DFT results

monoclinic Zn₂CdSSe₂ (space group Cm) by GLLB-SC => mh* (harmonic average over directions) 0.316 m₀
4H-stannic sulfide (space group P6₃mc), sheet, 1L by PBE+D3(BJ) => mh* (harmonic average over directions) 0.475 m₀
tetragonal MnLi₄Na₂Cl₈ (space group I4/mmm) by r2SCAN+rVV10 (remark: doubtful) => mh* (harmonic average over directions) 2.444 m₀
monoclinic lithium metatantalate (space group C2/m) by DFT-PBE (remark: doubtful) => mh* (harmonic average over directions) 1.468 m₀
orthorhombic ordered BiSBr₀.₅Cl₀.₅ (space group Pmn2₁) by LAK => mh* (harmonic average over directions) 0.791 m₀
orthorhombic ZnSn₃O₄ (space group Amm2), sheet, 1L by PBE+D3(BJ) => mh* (harmonic average over directions) 4.292 m₀
Cd3Zn2S3Se2 (space group R3m) by PBE+U => mh* (harmonic average over directions) 0.376 m₀
orthorhombic Al₃P₂As (space group Pmn2₁) by DFT (LDA) => mh* (harmonic average over directions) 0.396 m₀